Formula & Case & Method & Remark & Ionisation energy (from the bulk band edge, mean of both faces) [eV] \\
\hline
a free-standing (-101) film of 8 cation layers cut from monoclinic (P21/c) HfO2 & with 1 × (O replaced by NH) on each face per 35 Å² cell & HSE06 on r2SCAN+rVV10 geometries & this method missed its lab check; sensitive to the arrangement of H; the k-mesh can miss a band edge & 7.09 \\